Al10As2Sb3P5 (Pm) by AM05 => formation energy referenced to the R3m phases of Al5AsSb4 and Al5AsP4 40.26 meV atom⁻¹